| Formula | Symmetry | Case | Theory | Remark | Result |
|---|---|---|---|---|---|
| RuBi6O12 | R-3 | - | MVS | - | electronic DOS in a window of about ±0.4 eV centered on the Fermi energy 0.197 states/eV per atom; electron spin polarization in an energy window around E_F 78.12 %; largest local spin magnetic moment μ_spin 1.587 Bohr magnetons |
| IrCu5 | R32 | - | HSE12s | - | calculated band gap 0.00 eV |
| C2H3P | Cmc21 | - | DD-r2SCANH | - | calculated band gap 6.37 eV |
| Cd3Pb5O8 | Cm | - | GW (G₀W₀@r2SCAN) | - | calculated band gap 2.60 eV |
| CrMoN2 | Cm | - | MACE-MPA-0 (machine-learned potential) | - | volume per atom 9.4 Å^3/atom |
| WSi | P4/nmm | - | SCAN | - | calculated band gap 0.00 eV |
| VMnIrAu | Pmmm | - | PBEsol | doubtful | orbital moment of the most magnetic element 0.015 Bohr magnetons; arithmetic mean of the Voigt and Reuss shear moduli 126.6 GPa; VRH Young's modulus 317.9 GPa; ν_H 0.256; longitudinal wave velocity of the polycrystalline aggregate 5.116 km/s; v_t (polycrystal) 2.929 km/s |
| IrPd7 | Fm-3m | - | PBEsol | - | bulk modulus K 227 GPa |
| Pt3AgCu4 | Pmm2 | [010] axis strained by -3%, remaining dimensions unchanged | PBEsol | - | electronic DOS in a window of about ±0.2 eV centered on the Fermi energy 0.481 states/eV per atom; E_strain 9.004 meV/atom; uniaxial tensile stress (negative in compression) -7.375 GPa |
| Co2Ti3O8 | C2/m | - | r2SCAN | - | average nearest-neighbor distance at the 5-coordinate Co site 2.059 angstrom |
| C10F8 | P21/c | - | rVV10 | - | shortest C nearest-neighbour distance 1.344 angstrom; longest C bond length in the first coordination shell 1.445 angstrom |
| ZrTe2O6 | P-3m1 | - | SevenNet-l3i5+D3(BJ) (machine-learned potential) | without LO-TO splitting | highest optical phonon frequency at Γ 923 cm-1 |
| Nb3NiO8 | Cm | - | r2SCAN+rVV10 | - | ΔH_f -2.58 eV/atom |
| BaSrScHfO6 | F-43m | - | r2SCAN | - | density ρ 6.331 g/cc; average nearest-neighbor distance ⟨d_NN⟩ 2.241 angstrom; lattice parameter a 8.297 angstrom; average nearest-neighbor distance at the 6-coordinate Hf site 2.065 angstrom |
| Li2BaCrO4 | I-42m | moments aligned in the same direction | r2SCAN | - | net magnetization 0.25 μ_B/atom |
| TaCo4Cu | F-43m | biaxially strained by +3% in the (001) plane | PBEsol | - | volume per atom 11.9 Å^3/atom |